First-principles data

Calculations on ScInGaN3 in P3m1, #156 with DFT (PBE) yield a harmonic average of the effective mass of holes over crystal directions of 0.659 m_e.

With DFT (PBEsol), we obtain for RhPtRuAl3 in P4mm, #99 an electrical resistivity at 300 K of 9 micro-ohm cm.